Computed values

With HSE06 hybrid DFT, we obtain for trigonal PbGeTe$_3$ (P$\bar{3}$1m) (remark: doubtful: it includes the strain energy of another functional's geometry) an enthalpy of formation of -0.15 eV/atom.